Crystal & Case & Functional & Remark & Result \\
\hline
dissociation of adsorbed CH3O into adsorbed HCHO and H on the Hf/N-terminated HfN(100) surface & - & r2SCAN+rVV10//rev-vdW-DF2 & not checked against measurements & reaction energy with each species adsorbed separately 0.05 eV \\
dissociation of adsorbed CH2C(O)CHC(CH2)O into adsorbed CH2C(O)CHC(CH)O and H on the Al/Ru-terminated RuAl(110) surface & - & RPBE//rev-vdW-DF2 & not checked against measurements & reaction energy with each species adsorbed separately -0.26 eV \\
reaction Al(N(CH3)2)(Me-amd)* → Al(N(CH3)2)* + Me-amd* on Al/Cu-terminated θ-CuAl2(101) & Me-amd: N,N'-dimethylacetamidinate & optB88-vdW//rev-vdW-DF2 & this method puts whole depositions too far uphill & reaction energy with each species adsorbed separately 0.46 eV \\
(001)-(2×1) surface of Si with a Ge surface layer one atom thick, clean away from the reaction site & reaction GeH3* → GeH2* + H* (decomposition of an adsorbed fragment; the group's H moves to a surface Ge atom that is three or more bonds from its site, and its Ge atom bonds to a surface Ge atom that is two bonds from its site) at the two atoms of one dimer (Ge-GeH3 and Ge-H), 2.36 nm² surface cell & r2SCAN+rVV10 & not checked against measurements; a state with two lone dangling bonds may have a lower, spin-polarized form & E_rxn -0.06 eV \\
Cl atom transfer from adsorbed Al(CH3)Cl to the Al-terminated NiAl(100) surface, leaving Al(CH3)* & - & rev-vdW-DF2 & this method puts whole depositions too far uphill & reaction energy with each species adsorbed separately -0.55 eV \\
SiH4(ads) → SiH3(ads) + H(ads) on MoSi2(112) (tetragonal, Si termination, F precoverage 16.9 nm⁻²) & surface cell area 1.24 nm² & rev-vdW-DF2 & not checked against measurements; the surface itself rearranges; the layer rearranges into a higher form than its reference, and a lower one may exist; the layer has a lower arrangement that the search missed; may include a further rebuilding of the surface & reaction energy with each species adsorbed separately 0.64 eV \\
bare α-Al2O3(0001) & reaction SiH3* → SiH2* + H* (further dissociation; following SiH3(NiPr2) → SiH3* + NiPr2*; the grafted Si is bonded to one O of the surface), 1.37 nm² cell & rev-vdW-DF2//r2SCAN+rVV10 & not checked against measurements & E_rxn -0.48 eV; reaction energy into the product at the optimal site identified -0.92 eV \\
the reaction SiH2Br2* → SiHBr2* + H* on Si-terminated Mo5Si3(110) & - & r2SCAN+rVV10//rev-vdW-DF2 & not checked against measurements & reaction energy with each species adsorbed separately -0.80 eV \\
the reaction NH2N* → NHN* + H* on Rh(100) & - & rev-vdW-DF2 & not checked against measurements & reaction energy with each species adsorbed separately -0.65 eV \\
Al(C2H5)2Cl(ads) → Al(C2H5)2(ads) + Cl(ads) on Al/Cu-terminated η2-CuAl(001) in the b < c < a axis setting & - & rev-vdW-DF2 & this method puts whole depositions too far uphill & reaction energy with each species adsorbed separately 0.16 eV \\
Ta2O5 in non-crystalline form & reaction Ta-O + HBr → Ta-Br + H-O of one molecule with one Ta-O bond, representative scissile bond of 1.93 Å, attacked Ta center 5-fold coordinated by O, departing O 2-fold by Ta with a bond angle of 135° & r2SCAN+rVV10 & this method missed its lab check on reaction energies; a learned potential made the glass; other bonds change too; the search is unsure in glasses with a metal; the molecule falls apart with next to no barrier; the attacked bond doesn't fully break; includes a lasting rearrangement of the glass & ΔEr with respect to the isolated gas molecule and the empty glass host (exothermic if < 0) 1.56 eV \\
reaction Ir(MeCp)(cod)* + O* → Ir(cyclo[CCH2CH2CHCHCH2CH2CH])(MeCp)* + OH* on Ir(100) & cod: 1,5-cyclooctadiene & r2SCAN+rVV10//rev-vdW-DF2 & this method puts whole depositions too far uphill; an adsorbate's ring lies on the surface, and has nearly left its metal & reaction energy with each species adsorbed separately -3.88 eV \\
α-cristobalite SiO2(101) with 4.9 single silanols per nm² & reaction O-SiH2(NHtBu)* + OH → O-SiH(NHtBu)(OH)* + H (ligand's substitution by a radical; following O-H* + SiH2(NHtBu)2 → O-SiH2(NHtBu)* + tBuNH2; the grafted Si is bonded to one O of the surface), 1.63 nm² cell & r2SCAN+rVV10 & not checked against measurements & overall reaction energy at the best site found, separated reactants to separated products -1.94 eV \\
dissociation of adsorbed SiCl3F into adsorbed SiCl3 and F on the Co/Si-terminated CoSi2(110) surface & - & r2SCAN+rVV10//rev-vdW-DF2 & not checked against measurements & reaction energy with each species adsorbed separately -0.63 eV \\
slab of Ge(111) whose top-layer atoms are each capped with one H & etch step (*Ge)3GeCl + Cl2(g) → (*Ge)2GeCl2 + *GeCl (Cl2 breaking the Ge-Ge back bond), 1.25 nm² surface cell & HSE06-D3(BJ)//r2SCAN+rVV10 with a ωB97M-V cluster correction & not checked against measurements; a ligand bridges two atoms, which the equation doesn't show; other bonds change too & energy of reaction (infinitely separated reactants to product) -0.44 eV \\
silicon (100)-(2×1) with a single chlorine on each dimer atom & etch step (*Si)SiCl3 + *Si-Cl → *Si-*Si + SiCl4(g), where the two that stay were already bonded before the step (SiCl4 leaving, with a neighbour's Cl; once the site has reacted with 2 Cl2; Ge in place of one of the site's Si neighbours), 1.18 nm² surface cell & r2SCAN+rVV10 & not checked against measurements; includes the strain of a crowded layer; other bonds change too & ΔE_rxn (to adsorbed products) -1.16 eV \\
reaction HI* → H* + I* on Si-terminated IrSi(011) (axes b < a < c) precovered with 8.9 I per nm² & surface cell area 1.57 nm² & RPBE//rev-vdW-DF2 & not checked against measurements; the layer rearranges into a higher form than its reference, and a lower one may exist & reaction energy with each species adsorbed separately 0.61 eV \\
CH3CHOH* → CH3COH* + H* on Pt(111) & - & optB88-vdW//rev-vdW-DF2 & not checked against measurements & reaction energy with each species adsorbed separately -0.29 eV \\
step Si2H6* → SiH3SiH2* + H* on Cp-precovered CoSi(100) (Co/Si termination, 1.9 Cp nm⁻²) & surface cell area 1.56 nm² & RPBE//rev-vdW-DF2 & not checked against measurements; it may split as it lands & reaction energy with each species adsorbed separately -0.39 eV \\
clean (10-10) surface of AlN & reaction GaCl3(g) → GaCl2* + Cl* (dissociative adsorption; GaCl2 goes to the N atom and Cl to the Al atom) at two top atoms that face each other across a trough (bare Al and bare N), 1.23 nm² surface cell & RPBE//r2SCAN+rVV10 & not checked against measurements; other bonds change too & E_rxn (product vs. separated reactants) -2.36 eV \\
the reaction Ti(N(CH3)2)2Cl2* + H* → Ti(N(CH3)2)Cl2* + HN(CH3)2* on Si-terminated C49-TiSi2(021) (axes a < c < b) & - & RPBE//rev-vdW-DF2 & this method puts whole depositions too far uphill & reaction energy with each species adsorbed separately -0.42 eV \\
ZnF2(110) surface with one added formula unit of ZnF2 & ligand transfer F* + AlCl(CH3)2 → Cl* + AlF(CH3)2, which hands Cl to the added Zn atom (originally bonded to 5 F), 1.65 nm² surface cell & r2SCAN+rVV10 & not checked against measurements; the product has a lower form & reaction energy from the separated reactants to the separated products -0.19 eV; desorption energy (E_des) of the gas-phase product 2.24 eV \\
reaction Ti(N(CH3)2)(NH3)(Cp)* → Ti(N(CH3)2)(Cp)* + NH3* on N/Ti-terminated TiN(100) & - & optB88-vdW//rev-vdW-DF2 & this method puts whole depositions too far uphill & reaction energy with each species adsorbed separately -0.42 eV \\
HI* → H* + I* step on Si-terminated NbSi2(10-12) carrying a preadsorbed iodine density of 5.2 per nm² & surface cell area 1.53 nm² & r2SCAN+rVV10//rev-vdW-DF2 & not checked against measurements & reaction energy with each species adsorbed separately -1.20 eV \\